First-principles data

r2SCAN+rVV10//rev-vdW-DF2 gives MoHOCl2* → MoOCl2* + H* on Mo(110) (remark: the same calculation in rev-vdW-DF2 missed its lab check; a pose with a barely broken bond is lower; only an estimate, as no saddle converged) a reaction barrier measured from the adsorbed reactant of 0.09 eV. RPBE//rev-vdW-DF2 predicts that CFCOH* → CFCO* + H* on Rh(211) has a reaction barrier measured from the adsorbed reactant of 0.90 eV and a transition-state energy referenced to the vapor-phase reactant of -2.69 eV. optB88-vdW//rev-vdW-DF2 predicts that the reaction CHNH2* → NH2* + CH* on Si-terminated C49-TiSi2(021) (axes a < c < b) (remark: the same calculation in rev-vdW-DF2 missed its lab check) has a reaction barrier measured from the adsorbed reactant of 1.09 eV. r2SCAN+rVV10//rev-vdW-DF2 predicts that the surface reaction cyclo[CH2CH2CH2CHCH](ads) → cyclo[CH2CH2CHCHCH](ads) + H(ads) on Cu(111) (remark: the same calculation in rev-vdW-DF2 missed its lab check) has a reaction barrier measured from the adsorbed reactant of 1.10 eV and a transition-state energy referenced to the vapor-phase reactant of 0.26 eV. optB88-vdW//rev-vdW-DF2 gives CHOH(ads) → HCO(ads) + H(ads) on CoSi(100) with mixed Co/Si termination (remark: the same calculation in rev-vdW-DF2 missed its lab check) a reaction barrier measured from the adsorbed reactant of 0.45 eV. RPBE//rev-vdW-DF2 predicts that scission of surface-bound CCHCH2CCCHCHC into surface-bound CCH2CHC and CCHCHC on Ir(111) has a reaction barrier measured from the adsorbed reactant of 1.57 eV. rev-vdW-DF2 gives the reaction Al(C2H5)(acac)* → Al(acac)* + C2H5* on Al/Rh-terminated RhAl(110) (acac: acetylacetonate) (remark: this method missed its lab check) a reaction barrier measured from the adsorbed reactant of 0.85 eV. r2SCAN+rVV10//rev-vdW-DF2 predicts that CHC* → C2* + H* on Ru(0001) precovered with 7.9 CO/nm² (slab area 1.02 × 10⁻¹⁴ cm² per cell) (remark: the same calculation in rev-vdW-DF2 missed its lab check on clean surfaces' barriers) has a reaction barrier measured from the adsorbed reactant of 1.70 eV, a reverse reaction barrier with respect to separately adsorbed products of 1.02 eV and a ΔΔE_TS (covered − clean, each vs. gas phase) of 0.88 eV.